{"formula": "La7Lu", "sg": "Fm-3m", "xc": "PBEsol", "ωln [meV]": 7.4, "intrinsic London penetration depth [nm]": 91, "clean-limit coherence length [nm]": 21, "relative spread of the superconducting gap Δk across the Fermi surface [%]": 18, "λep⟨(ħω)²⟩ [meV²]": 79}
{"formula": "Ca2Pt", "sg": "Fm-3m", "xc": "PBEsol", "ωln [meV]": 10.5, "λep⟨(ħω)²⟩ [meV²]": 17}
{"formula": "IrCuBe₂", "sg": "Fm-3m", "xc": "PBEsol", "ωln [meV]": 21.5, "λep⟨(ħω)²⟩ [meV²]": 369}
{"formula": "KIn2", "sg": "Imma", "xc": "PBEsol", "ωln [meV]": 7.1, "intrinsic London penetration depth [nm]": 81, "clean-limit coherence length [nm]": 110, "relative spread of the superconducting gap Δk across the Fermi surface [%]": 28, "λep⟨(ħω)²⟩ [meV²]": 68}